Calculated properties

thermal ALD Rh on Rh(111), pulse sequence [RhCl(CO)2]2 → (CH3)2NNH2, doses: 10 Pa for 2 s then 100 Pa for 10 s, with 5 s purges | a mean-field microkinetic model on optB88-vdW//rev-vdW-DF2 (worse than guessing on published processes) (remark: this model missed its lab check; the model has no sink for the precursor's carbon, so any that stays limits growth; unlimited, CVD-like growth from an endless supply of gas, with solid C favoured) | net Rh growth per cycle (400 °C): 150 atoms/nm²